Q: What does DFT-r2SCAN give for a (110)-oriented Zr$_{2}$Co$_{2}$In surface (space group P4/mbm, no. 127) (top layer half a layer of In, then Zr)?
A: The work function is 4.03 eV.

Task: estimate the RPA+ on HSE06's orbitals result for interstitial N (N$_\text{i}$) diffusion in 3C-SiC (neutral charge state, unpaired electrons: 1) (remark: HSE06's own value at that k-point differs by 0.56 eV from that with the cell's usual sampling, so the defect's levels disperse or its state differs; The program warned of lost_moment; this method missed its lab check).
Answer: migration barrier (in all three dimensions) 2.06 eV

Task: estimate the r2SCAN+rVV10 with HSE06 band edges result for interstitial H in CaB5O8(OH)·H2O (space group P21/c).
Answer: transition level above valence band (+1/-1) 4.16 eV and transition level below conduction band (+1/-1) 3.16 eV

Task: estimate the r2SCAN with HSE06 band edges result for a vacant S site in Ag$_{2}$GaAlS$_{4}$ (space group I-4, no. 82) (in the growth regime where the defect forms most readily).
Answer: formation energy with Fermi level at valence band top (charge +2) 0.27 eV, formation energy with Fermi level at valence band top (charge +1) 2.00 eV, formation energy with Fermi level at valence band top (charge 0) 1.87 eV, formation energy with Fermi level at valence band top (charge -1) 4.03 eV and formation energy with Fermi level at valence band top (charge -2) 6.73 eV

Task: estimate the r2SCAN+U+rVV10 result for Mg$_{2}$MnBr$_{6}$ (space group P-31m, no. 162).
Answer: exfoliation energy 12.0 meV/Å², exfoliation energy 51 meV/atom, layer ionisation energy 7.15 eV and layer electron affinity 2.83 eV

Q: What does DFT-r2SCAN give for a (311)-oriented LaOS surface (space group Cmce, no. 64) (top layer O$_{2}$S, then La$_{4}$S$_{2}$)?
A: The outer atoms move out from slab middle (O) is -0.20 Å and the outer atoms move out from slab middle (S) is 0.70 Å.

Task: estimate the DFT-r2SCAN result for a (210)-oriented LiH$_{2}$PO$_{3}$ surface (space group Pna2$_{1}$, no. 33) (top layer LiH$_{3}$O$_{2}$, then O).
Answer: surface energy 0.29 J/m²

Task: estimate the r2SCAN with HSE06 band edges result for a native Ge interstitial in CdGeN$_{2}$ (space group I-42d, no. 122) (remark: further charges may be stable).
Answer: unpaired electrons (charge +4) 0.00, unpaired electrons (charge +3) 1 and unpaired electrons (charge +2) 0.00

Q: What does r2SCAN with HSE06 band edges give for an Al antisite on the Cu site in CuAl$_{3}$As$_{2}$Se$_{2}$ (space group P-4m2, no. 115) (remark: further charges may be stable)?
A: The zero phonon line (hole capture at charge 0) is 1.16 eV, the relaxation energy (hole capture at charge 0) is 0.47 eV, the mean phonon energy (hole capture at charge 0) is 30 meV, the lower bound on the Huang Rhys factor (hole capture at charge 0) is 15.6, the classical barrier to nonradiative capture (hole capture at charge 0) is 0.25 eV and the emission peak if radiative (hole capture at charge 0) is 0.69 eV.

Q: What does DFT-r2SCAN give for a defect pair of a vacant As site and an In-on-Ga substitution in cubic GaAs?
A: The transition level above valence band (+1/-1) is 0.61 eV and the transition level above valence band (-1/-2) is 0.96 eV.

Task: estimate the DFT-HSE06 result for a Nb-on-W substitution in monoclinic Sr$_{2}$ZnWO$_{6}$ (remark: The perfect crystal gains by a distortion that a defect or a carrier set off in another calculation, so it is probably unstable at 0 K, and these numbers are for the undistorted form).
Answer: transition level above valence band (+1/-1) 0.93 eV and transition level below conduction band (+1/-1) 3.65 eV

Q: What does r2SCAN with HSE06 band edges give for interstitial H in IrS2 (space group Pnma) (in the growth that favours it most)?
A: The formation energy with Fermi level at valence band top (charge +1) is 0.28 eV and the formation energy with Fermi level at valence band top (charge -1) is 1.82 eV.

Q: What does r2SCAN with HSE06 band edges give for Al on Mg's site in MgHf2O5 (space group Cmcm) (in the growth that favours it most) (remark: further charges may be stable)?
A: The formation energy with Fermi level in mid gap is -0.47 eV.

Q: What does r2SCAN+rVV10 with HSE06 band edges give for F on Br's site in RbTi2Br9 (space group P2/c) (site 2f at 0.5 0.46 0.25, in equilibrium with the phases into which the crystal would decompose)?
A: The formation energy with Fermi level in mid gap is 0.42 eV.

Task: estimate the DFT-HSE06 result for the (001) surface of NaMo6Cl13 (space group P-1) (ending in Cl over Cl and Cl, from the bulk band edges).
Answer: electron affinity 3.55 eV

Task: estimate the r2SCAN with HSE06 band edges result for F vacancy in Ba2InO3F (space group P4/nmm) (in the growth that favours it most) (remark: further charges may be stable).
Answer: formation energy with Fermi level at valence band top (charge +1) -1.67 eV, formation energy with Fermi level at valence band top (charge 0) 0.99 eV and formation energy with Fermi level at valence band top (charge -1) 4.27 eV

Task: estimate the DFT-r2SCAN result for a (101)-oriented LiLa$_{2}$HO$_{3}$ surface (space group Immm, no. 71) (top layer half a layer of LiO, then O, from the bulk band edges).
Answer: electron affinity 1.93 eV

Q: What does r2SCAN+rVV10 with HSE06 band edges give for Ga vacancy in Ag2GaAlTe4 (space group I-4) (in the growth that favours it most) (remark: further charges may be stable)?
A: The formation energy with Fermi level in mid gap is 1.11 eV.

Task: estimate the DFT-r2SCAN result for a (001)-oriented Y$_{2}$Al$_{3}$Si$_{2}$ surface (space group C2/m, no. 12) (top layer half a layer of Al, then Al and Y).
Answer: outer atoms move out from slab middle (Al) -0.06 Å

Task: estimate the DFT-r2SCAN result for the (10-12) surface of Y5Ir3 (space group P63/mcm) (ending in Ir over Y).
Answer: surface energy 1.01 J/m²

Task: estimate the r2SCAN+rVV10 result for Pa$_{2}$O$_{2}$SeS$_{2}$ (space group R-3m, no. 166).
Answer: layer thickness between outermost nuclei 7.79 Å, layer strain when freed 0.0 %, layer spacing in the crystal 10.70 Å and shortest contact between layers 3.66 Å

Task: estimate the DFT-r2SCAN result for a (01-12)-oriented Sc$_{3}$Ti$_{5}$N$_{8}$ surface (space group R-3m, no. 166) (top layer Sc$_{2}$Ti$_{2}$N$_{4}$, then ScTi$_{3}$N$_{4}$).
Answer: work function 2.34 eV

Q: What does DFT-r2SCAN give for a random solid solution of Cr$_{0.25}$Mn$_{0.75}$Au$_{4}$ (space group I4/m, no. 87)?
A: The formation energy is -0.17 eV per atom.

Q: What does DFT-HSE06 give for a defect pair of a Si-on-Zr substitution and an Al-on-Zr substitution in baddeleyite (ZrO$_{2}$)?
A: The binding energy (positive if they attract) (Fermi level at mid-gap) is 0.87 eV and the binding energy (positive if they attract) (between neutral defects) is 1.00 eV.

Q: What does r2SCAN with HSE06 band edges give for a vacant Si site in Al$_{2}$Si$_{2}$O$_{7}$ (space group C2/c, no. 15) (remark: further charges may be stable)?
A: The emission width at 300 K (hole capture at charge -3) is 0.67 eV.

Q: What does r2SCAN+rVV10 with HSE06 band edges give for a C-on-O substitution in o'-P$_{2}$O$_{5}$ (space group Pnma, no. 62) (Wyckoff position 8d at (0.13, 0.0, 0.29))?
A: The zero phonon line (hole capture at charge -1) is 4.46 eV, the relaxation energy (hole capture at charge -1) is 0.82 eV, the mean phonon energy (hole capture at charge -1) is 163 meV, the classical barrier to nonradiative capture (hole capture at charge -1) is 4.06 eV, the emission peak if radiative (hole capture at charge -1) is 3.64 eV and the emission width at 300 K (hole capture at charge -1) is 0.86 eV.

Task: estimate the DFT-r2SCAN result for a dilute Pd solute in Ti2Ge3Si (space group Pmma) (remark: it replaces Si; with a chemical potential of -0.27 eV for the replaced atom).
Answer: heat of solution from its element -1.06 eV

Task: estimate the DFT-r2SCAN result for a (001)-oriented CuGa$_{3}$As$_{2}$Se$_{2}$ surface (space group P-4m2, no. 115) (top layer half a layer of Cu, then Se).
Answer: tensile surface stress averaged over directions -0.1 N/m

Task: estimate the DFT-r2SCAN result for a (110)-oriented alpha-Sr$_{2}$VO$_{4}$ surface (top layer half a layer of O, then Sr$_{2}$VO$_{2}$).
Answer: outer atoms move out from slab middle (O) -0.20 Å

Q: What does DFT-HSE06 give for a (10-10)-oriented La$_{3}$NiInS$_{7}$ surface (space group P6$_{3}$, no. 173) (top layer S, then S and La, from the bulk band edges)?
A: The electron affinity is 3.26 eV.

Q: What does DFT-r2SCAN give for a (100)-oriented alpha-MoGe$_{2}$ surface (top layer Ge, then Ge and 2 Mo)?
A: The work function is 4.85 eV.

Task: estimate the DFT-r2SCAN result for a (110)-oriented Rh$_{2}$ZnGe surface (space group Fm-3m, no. 225) (top layer Rh$_{2}$ZnGe, then Rh$_{2}$ZnGe).
Answer: surface energy 1.21 J/m²